Computed values

Calculations on Ni3Ag2Bi in P-6m2 with SevenNet-0 (machine-learned potential) yield a lowest zone-centre optic mode frequency (negative when imaginary) of -34.96 1/cm.
Calculations on Zr3MoSi2 in Cmmm with HSE06 yield a D(E) averaged from about 0.2 eV below to about 0.2 eV above EF of 0.568 states/eV per atom.